Calculated properties

TcVN (#129) by DFT (r2SCAN) → crystallographic density Dx 8.50 g cm⁻³, formation energy ΔEcp relative to the most competing phases 55 meV atom⁻¹, cohesive energy per atom 6.09 eV/atom, Fermi-level density of states 0.51 per eV per atom
Hf5Ca2O12 (#5) by hybrid DFT (HSE06) → volume per atom 13 Å3/atom
copper(I) aluminate (CuAlO2) (#166), temperature: 300, grain: 20, mass of: Cu, mass: 23.0 by Boltzmann equation in PET-MAD, on a structure that the potential relaxed and DFT didn't, with Cu's mass set to 23 → mean phonon thermal conductivity for 20 nm grains at room temperature from the Boltzmann transport equation with a machine-learned interatomic potential and a modified mass for one atomic species 18.68 W/m-K
ScV4C4H (#87) by DFT (r2SCAN) → crystallographic density Dx 5.20 g cm⁻³, formation energy ΔEcp relative to the most competing phases 35 meV atom⁻¹, cohesive energy per atom 6.19 eV/atom, Fermi-level density of states 0.40 per eV per atom